DFT results

When a neutral rhodium-site vacancy (4-fold site) in hexagonal CaRh6As4 [P-6m2] (33 atoms/cell) is calculated with HSEsol, the density of states within about 0.4 eV of the Fermi level is 0.342 states/eV per atom.
We ran LDA on tetragonal Hf7C2N5 [I4/mmm] and found that its density of states within about 0.4 eV of the Fermi level is 0.243 states/eV per atom.
We ran r²SCAN on a molybdenum atom occupying a scandium lattice site in tetragonal ScZrN2 [P4/mmm] (1 of 8 replaced) and found that its density of states within about 0.4 eV of the Fermi level is 0.261 states/eV per atom.
When a lead atom occupying a tin lattice site (site 1 of 2) in monoclinic ordered Cd0.75Hg0.25SnTe2 [C2/m] (1 of 8 replaced) is calculated with TM, the density of states within about 0.4 eV of the Fermi level is 0.300 states/eV per atom.
When a silicon atom occupying a gallium lattice site in hexagonal Au9Ga2Bi [P6/mmm] (1 of 6 replaced) is calculated with GGA-PBEsol, the density of states within about 0.4 eV of the Fermi level is 0.293 states/eV per atom.
We ran MS-PBEl on a beryllium atom occupying a cobalt lattice site in cubic Laves phase TiCo2 (25% Be doping) and found that its density of states within about 0.4 eV of the Fermi level is 0.925 states/eV per atom.
When a molybdenum atom occupying an aluminum lattice site in A15 V3Al (1 of 8 replaced) is calculated with r²SCAN+rVV10, the density of states within about 0.4 eV of the Fermi level is 1.216 states/eV per atom, the spin polarisation near the Fermi level is -6.62 %, the net spin moment of the cell is 7.788 μB and the largest spin moment on one atom is 0.278 μB.
When a neutral Zr-on-V antisite in VZrCN [R-3m] (32-atom cell) is calculated with GGA-PBEsol, the density of states within about 0.4 eV of the Fermi level is 0.396 states/eV per atom.